- short-circuited TiN(111)/Hf0.5Zr0.5O2(001)/TiN(111) capacitor with a polar Pca2_1 film and Ti-terminated electrodes, 8 cation planes thick, ordered alloy, rock-salt TiN strained to fit the film, single domain, polarization counted from cubic fluorite, with Ga in place of all the outermost cations and 1/2 O removed for each outermost cation at its top interface, polarized toward the top interface: LDA on r2SCAN+rVV10 geometries (remark: not checked against measurements; an interface reacted) out-of-plane electric field in the film (negative when opposite to the polarization) 3.3 MV/cm
- a shorted capacitor of wurtzite Al0.67Sc0.33N (0001) between Pt(111) electrodes, 8 cation planes thick, ordered alloy with zigzag chains of the rarer cation, fcc Pt strained to fit the film, abrupt single-domain model, with Ti in place of the metal of the electrode's first plane at its top interface, polarized away from the top interface: PBEsol on r2SCAN+rVV10 geometries (remark: not checked against measurements; an electrode reconstructed) out-of-plane electric field in the film (negative when opposite to the polarization) 8.7 MV/cm
- a shorted capacitor of polar (Pca21) Hf0.5Zr0.5O2 (001) between Mo(110) electrodes, 8 cation planes thick, ordered alloy, at -2% biaxial strain, bcc Mo strained to fit the film, abrupt single-domain model, polarization counted from cubic fluorite: RPBE on r2SCAN+rVV10 geometries (remark: not checked against measurements) out-of-plane electric field in the film (negative when opposite to the polarization) 1.4 MV/cm
- MFM capacitor at 0 V (ferroelectric: Pca21 ZrO2 (001), both electrodes: Si-terminated CoSi2 (001)), idealized single-domain stack with sharp interfaces, film of 8 cation planes, its in-plane lattice imposed on CoSi2 (CaF2 prototype), polarization taken as the change from cubic fluorite: PBEsol on r2SCAN+rVV10 geometries (remark: not checked against measurements) out-of-plane electric field in the film (negative when opposite to the polarization) 0.4 MV/cm
- Pca2_1 Hf0.5Zr0.5O2(111) ferroelectric capacitor with Ir(111) electrodes under short-circuit boundary conditions, 6 cation planes thick, ordered alloy, fcc Ir strained to fit the film, abrupt single-domain model, polarization counted from cubic fluorite, with 1/2 H added for each outermost cation at its top interface, polarized away from the top interface: LDA on r2SCAN+rVV10 geometries (remark: not checked against measurements) out-of-plane electric field in the film (negative when opposite to the polarization) 0.7 MV/cm
- SrRuO3/t-PbTiO3 (P4mm)/SrRuO3 (001) junction with RuO2-terminated electrodes at zero bias (short circuit), N = 17 cation planes, PbO-ended film, epitaxially strained cubic perovskite SrRuO3 electrodes, abrupt interfaces, one polar domain, 100% Ca on the outermost cation sites at the top interface, P up (toward the top interface): LDA on r2SCAN+rVV10 geometries (remark: not checked against measurements; sensitive to spin; a band edge is near the Fermi level in r2SCAN+rVV10, so carriers may spill into the film) out-of-plane electric field in the film (negative when opposite to the polarization) -3.4 MV/cm